| formula | space group | case | method | remark | result |
|---|---|---|---|---|---|
| monoclinic ZrO2 | P21/c | N on O's site, on the O site with 3 Zr neighbours at a mean 2.09 Å, net spin 1 μB at charge 0 and 0 μB at charge -1, in a metastable form at charge -1 | HSE06 | one charge is never the lowest (negative U) | ε(0/−1) − E_v 2.05 eV; E_c − ε(0/−1) 3.24 eV |
| Si-terminated NbSi₂(101̄2) with 11.7 Si per nm² preadsorbed plus adsorbed atomic H | - | supercell area of 1.53 nm² | optB88-vdW//rev-vdW-DF2 | the same calculation in rev-vdW-DF2 missed its lab check on clean surfaces; the layer has a lower arrangement that the search missed | formation energy w.r.t. H₂ gas -0.54 eV; weakening of adsorption relative to the clean surface (positive if weaker) -0.11 eV |
| NH₂ adsorbed on hydroxylated α-quartz SiO₂(101̄0) (7.6 vicinal SiOH nm⁻²) | - | coverage 0.76 × 10¹⁴ cm⁻², molecular state | r2SCAN+rVV10 | - | shortest O-H···N hydrogen bond length, from surface H to acceptor N 1.66 Å; largest Δd(N-H) on adsorption -0.005 Å |
| a single Zr adatom at a B step (with a triangular microfacet) of Au(111) | - | - | r2SCAN+rVV10 | this method missed its lab check on metal adatoms; one such structure, met by chance | adsorption energy of the atom from vacuum, after it has incorporated into or reconstructed the surface -7.714 eV |
| ordered Hf₀.₅Zr₀.₅O₂ | Pc | silicon substituting for hafnium next to interstitial hydrogen, polar orthorhombic phase, Hf and Zr in alternate (001) planes, charge 0, spin 1/2, about C1 symmetry, nucleus: Si with 3 O at 1.64 to 1.66 Å, part of the defect and with the most spin | r2SCAN on HSE06 geometries | this charge is never the stable one | N↑ − N↓ in the atom's Voronoi cell 0.388 electrons |
| Al₃Zr | I4/mmm | free-standing wire, 0.94 nm across and running along [100],, D0_23, 16-atom axial repeat (Al₁₂Zr₄) | r2SCAN | - | fraction of bulk bonds broken in the ideal cut (bond cutoff 3.4 Å) 31 %; undercoordinated atom fraction (as cut, before relaxation) 88 % |
| zinc-blende CdS | - | interstitial manganese | r2SCAN with HSE06 band edges | a lower state may be missing; a further charge may be stable | most positive thermodynamically stable charge state 2 e; lower end of the stable charge-state range 1 e |
| corundum (Al₂O₃) | - | zinc substituting for aluminum next to zirconium substituting for aluminum, in the q = 0 charge state | r2SCAN | - | ⟨q_Bader⟩ over 3 O atoms at 1.6 Å from the defect centre -1.53 e; ⟨q_Bader⟩ over 3 O atoms at 2.7 Å from the defect centre -1.58 e; Q_Al (Bader, single atom at r = 2.8 Å from the defect centre) 2.52 e; ⟨q_Bader⟩ over 2 Al atoms at 2.9 Å from the defect centre 2.52 e; ⟨q_Bader⟩ over 3 O atoms at 3.0 Å from the defect centre -1.58 e; ⟨q_Bader⟩ over 2 Al atoms at 3.0 Å from the defect centre 2.52 e |
| interstitial oxygen near the interface between amorphous ZrO₂ and the underlying amorphous Al₂O₃ | - | site in a-ZrO₂ at 5.3 Å from interface no. 1, coordinated by 3 Zr in the +2 state and by 3 Zr in the -2 state | HISS | one site in one model; the defect moves or rebonds away from this site; not converged with the cell's size; its depth differs with its charge; the same calculation in HSE06 missed its lab check | E(+2/0) − E_V, with E_V of amorphous ZrO₂ 1.07 eV |
| ferroelectric LiNbO₃ | - | silver substituting for lithium | r2SCAN with HSE06 band edges | a charge may not be stable; such peaks were too low in GaN | free-to-bound emission peak (radiative electron capture, initial q = +1) 1.94 eV |
| (011̄2) surface of GaF₃ with one extra GaF₃ unit | - | ligand transfer F* + HCl → Cl* + HF, which hands Cl to the added Ga atom (originally bonded to 6 F), 2.01 nm² supercell | ωB97M-V//r2SCAN+rVV10 | r2SCAN+rVV10 missed its lab check on barriers; a barrierless path may exist; a surface atom is also pulled from its site; the saddle may be that of another motion | activation energy from the adsorbed state 0.41 eV; saddle-point energy relative to the separated reactants 0.15 eV; reverse reaction barrier with the products still adsorbed 1.43 eV |
| the reaction H2O* → OH* + H* on Si-terminated NiSi2(111) precovered with 15.6 Si per nm² | - | 1.15 nm² cell | RPBE//rev-vdW-DF2 | the surface itself rearranges | activation barrier relative to the adsorbed reactant 0.62 eV; apparent activation energy relative to the gas-phase reactant 0.68 eV |
| SiGe:Se (F-43m, N_Se = 7.3×10²⁰ cm⁻³, 3.12% of Ge sites) | - | chemically ordered alloy, periodic neutral impurities, r2SCAN lattice of the undoped host, spin-orbit coupling neglected | LAK on r2SCAN geometries | not checked against measurements; its carriers are neither clearly free nor bound | energy separation of the L valley from the lowest conduction band minimum in the undoped crystal 0.451 eV |
| dissociation of adsorbed SiH₃N(CH₃)₂ into adsorbed SiH₂N(CH₃)₂ and H on Cl-covered, Si-terminated tetragonal MoSi₂(112) (8.1 Cl nm⁻²) | - | supercell area of 1.24 nm² | rev-vdW-DF2 | the layer has a lower arrangement that the search missed; the saddle has no imaginary mode on a rigid slab; the surface itself rearranges; may include a further rebuilding of the surface | length of the breaking Si-H bond in the transition state 2.74 Å; q_Bader(ads) at the TS -0.22 e; zero-point vibrational energy correction to the forward reaction barrier 0.00 eV |
| Al(C₂H₅)₂Cl* → Al(C₂H₅)₂* + Cl* on Al/Cu-terminated η2-CuAl(001) (axes b < c < a) | - | - | optB88-vdW//rev-vdW-DF2 | the same calculation in rev-vdW-DF2 missed its lab check | activation barrier relative to the adsorbed reactant 0.62 eV; apparent activation energy relative to the gas-phase reactant -1.24 eV |
| (110) surface of silicon with one H atop every top-layer Si atom | - | etch step (*Si)(*SiH)2SiI + I(g) → (*SiH)2SiI2 + *Si• (I• breaking the Si-Si back bond), 1.25 nm² supercell | rev-vdW-DF2//r2SCAN+rVV10 | r2SCAN+rVV10 missed its lab check on barriers; semilocal DFT tends to lower or remove radicals' barriers; without the halogen atom's spin-orbit coupling | saddle-point energy relative to the separated reactants 0.03 eV |